{"compound": "ordered Hf0.4Zr0.4Ti0.2Se2", "space_group": "No. 8", "system": "two-dimensional structure, 2L", "method": "rev-vdW-DF2", "electron affinity (EA) [eV]": 5.46}
{"compound": "BaSbAsO6", "space_group": "No. 149", "system": "(11-20) surface, film 7.7 angstroms in thickness", "method": "LDA", "electron affinity (EA) [eV]": 4.49}
{"compound": "NbReS2Te2", "space_group": "No. 44", "system": "(110) surface, film 5.1 angstroms in thickness", "method": "HSE06", "remark": "doubtful", "electron affinity (EA) [eV]": 4.67}
{"compound": "Ga2AlB2As5", "space_group": "Cm", "system": "(010) surface, 7.4 Å film", "method": "r²SCAN", "electron affinity (EA) [eV]": 4.22}
{"compound": "Cs3AuGe4", "space_group": "No. 59", "system": "(100) surface, film 17.8 angstroms in thickness", "method": "HSE06", "electron affinity (EA) [eV]": 1.94}
{"compound": "Sc2GeTe4", "space_group": "No. 119", "system": "(100) surface, film 8.7 angstroms in thickness", "method": "r²SCAN", "electron affinity (EA) [eV]": 4.13}
{"compound": "Ba4PbAt4", "system": "film with its surfaces parallel to the (001) planes, ~11 Å thick, indexed on the ordered crystal's axes, outermost At replaced by Br", "method": "HSE06", "electron affinity (EA) [eV]": 1.99}
{"compound": "CsTlCu2Cl4", "space_group": "I222", "system": "(100) surface, 18.4 Å film", "method": "r2SCAN+D3(BJ)-ATM", "electron affinity (EA) [eV]": 2.55}
{"compound": "RaGa2Br6", "space_group": "No. 146", "system": "two-dimensional structure, 4L", "method": "r2SCAN+D3(BJ)", "remark": "doubtful", "electron affinity (EA) [eV]": 3.50}
{"compound": "Ga2AlAs3", "space_group": "No. 9", "system": "(010) surface, film 3.5 angstroms in thickness", "method": "r²SCAN", "electron affinity (EA) [eV]": 3.25}
{"compound": "BiSeBr", "space_group": "No. 156", "system": "two-dimensional structure, 2L", "method": "LDA", "remark": "doubtful", "electron affinity (EA) [eV]": 4.71}
{"compound": "InGaAlAs3", "space_group": "No. 156", "system": "(11-20) surface, film 4.1 angstroms in thickness", "method": "GGA-PBEsol", "electron affinity (EA) [eV]": 3.71}